DFT results

When AgLi2Pb in F-43m, #216 is calculated with DFT-PBEsol, the E_f is -0.30 eV/atom.